First-principles data

r2SCAN+rVV10//rev-vdW-DF2 predicts that the sublimation 1/2 Al2(CH2SiMe3)4(OiPr)2(s) → AlC11H29OSi2(g) (CH2SiMe3 has SMILES C[Si](C)(C)[CH2-]) (molecular solid, P-1, 2 f.u. per primitive cell, assumed isostructural with the indium analogue) (remark: the same calculation in rev-vdW-DF2 missed its lab check on differences between like compounds) has a static sublimation energy without vibrational contributions of 204.3 kJ mol⁻¹ and a latent heat of sublimation at 298 K, estimated by subtracting 2RT from the static energy of 199.4 kJ mol⁻¹.
optB88-vdW//rev-vdW-DF2 gives Si₃H₈ on NbSi₂(10-12) with Si termination and an Cl precoverage of 9.1 per nm² (slab cell with a surface area of 1.53 nm²) (remark: the same calculation in rev-vdW-DF2 missed its lab check on clean surfaces; the surface itself rearranges; an adsorbed state may be short-lived; it may split as it lands; the layer has a lower arrangement that the search missed; the search may have missed a lower arrangement of the layer; may include a further rebuilding of the surface) an adsorption energy E_ads (negative = bound) of -0.68 eV.
DFT-HSE06 predicts that the F-Mg pair (FO–MgZr) in baddeleyite (zirconium dioxide) (charge 0, spin 1/2, on the O site with 3 Zr at a mean 2.09 Å, about C1 symmetry, nucleus: O with 3 Zr at 2.05 to 2.21 Å, 2.66 Å from the atom with the most spin) (remark: this charge is never the stable one) has a ¹⁷O principal hyperfine coupling constant (smallest in magnitude) of -2.58 MHz, a ¹⁷O principal hyperfine coupling constant (middle by magnitude) of -3.00 MHz, an oxygen-17 hyperfine interaction tensor eigenvalue farthest from zero of -33.5 MHz and a core spin-polarisation contribution to A_iso(¹⁷O) of 8.57 MHz.
DFT-r2SCAN gives the R3m phase of InGaZnO₄ with tungsten impurities occupying 4% of the gallium lattice sites (4.9×10²⁰ per cm³) (Ga and Zn on distinct layers, neutral supercell dopants, host r2SCAN lattice constants, 3m site symmetry, SOC neglected) (remark: the same calculation in HSE06 missed its lab check; another form is close in energy, and other methods may prefer it) a calculated band gap change of the undoped host at the same electron concentration in a jellium background of -0.001 eV, an optical band gap widening (undoped host, same electron concentration, jellium background) of 0.795 eV, an optical mass m_opt with the donors replaced by host atoms and jellium at the same free-electron count of 0.354 m_e and a bare plasma frequency ω_p of the dopant-free host with equally many electrons in jellium of 1.38 eV.
PBEsol ΔSCF on r2SCAN+rVV10 geometries predicts that a C atom (bonded to 2 H and 2 C) of intact adsorbed Si(nPr)(OMe)3 on bare Mo(110) (coverage 0.65 per nm²) (remark: not checked against measurements; at best metastable, as a reacted form is lower; the hole is probably overscreened in this small cell; a charge-transfer final state, so the main line may lie higher) has a core-level C 1s binding-energy shift (relative to C bonded to 2 H and 2 C in gaseous Si(nPr)(OMe)3, after adding the adsorbate-free surface's work function) of 0.63 eV.
RPBE on r2SCAN geometries gives Pt in solid solution in cubic hafnium carbide (Fm-3m, #225) (chemical potentials bounded by the elemental phases or spontaneous vacancy formation, competing compounds not considered) (remark: not checked against measurements) an equilibrium E_a for interstitial diffusion from the ground-state site, Hf-rich of 6.58 eV and an equilibrium E_a for interstitial diffusion from the ground-state site, C-rich of 6.22 eV.
DFT-HSE06 predicts that Mo on In's site next to interstitial H in bixbyite In2O3 (Ia-3) (on the In site with 6 O neighbours at a mean 2.19 Å, net spin 1 μB at charge +3 and 2 μB at charge +2) (remark: the pair isn't bound at some charges; from an extrapolated curve; such values missed their lab check) has a relaxation energy in charge state +2, from the equilibrium geometry of charge state +3 of 1.07 eV and a HR factor, q = +2, starting at the q = +3 geometry of 24.
HSE06 on r2SCAN geometries predicts that an O atom (bonded to 2 In, 1 Ga and 1 Zn; 2.96 Å from the defect) at an O vacancy with one H 3.9 Å away (charge -1; as H on metal; the missing O was bonded to 2 In and 1 Zn; the metals nearest to the vacant site are Ga at 1.1 Å, Zn at 1.8 Å, Zn at 2.0 Å, In at 3.3 Å and Zn at 3.4 Å) in amorphous oxide with a metal composition of In:Ga:Zn = 3:1:1 (remark: such values missed their lab check; a learned potential made the glass; it may ionize in a larger cell; metals trap two of the electrons, and in HSE06 such forms are almost never as stable as charge +1) has a C_Q(¹⁷O) of -3.16 MHz.